Simulation summary

yttrium- and silicon-doped Pca2_1 HfO2 with the two dopants on 12.5% and 6.25% of the cation sites respectively and 3.12% of the O sites vacant for charge compensation (fully relaxed, one Hf26Y4Si2O62 SQS, uniform shift-across (SA) switching path through Pbcm, O passing through the cation planes) was studied in r2SCAN meta-GGA (remark: not checked against measurements; the polar phase is strongly distorted), where its polarization reversal barrier equals 204.6 meV per formula unit, its relative energy of the reversed state (initial state = 0, dopants not redistributed) equals 33.2 meV per formula unit and its spontaneous polarisation along c, taken as half the switched charge equals 77.8 μC/cm2.
Within PBE0-D3(BJ)//ωB97X-D3(BJ), the gas-phase ion-pair formation e⁻ + In(C5Me5)Me2 → InMe2⁺ + C5Me5⁻ + e⁻ (remark: not checked against measurements) is found to have a thermochemical threshold Eth(0 K) of 6.79 eV.